Calculated properties

| compound | case | functional | remark | change in adsorption energy relative to the clean surface (positive = weaker binding) [eV] |
|---|---|---|---|---|
| AlH3(N(CH3)3) adsorbed on Ru(0001) precovered with 2.5 acac per nm² | 1.59 nm² cell, acac: acetylacetonate | rev-vdW-DF2 | this method missed its lab check on clean surfaces; it may split as it lands; the clean surface's cell may differ in width | 0.92 |